First-principles data

Q: What does HISS give for PtSi2 in Fm-3m (on the lattice of NiSi2)?
A: The calculated band-gap energy is 0.00 eV.

Measurements on Cs2AgBiBr6 (Fm-3m) find a band gap of 1.95 eV (double perovskite, single crystal, indirect).
Q: What does HSE06 hybrid DFT give for Cs₂AgBiBr₆ double perovskite?
A: The calculated band-gap energy is 2.23 eV.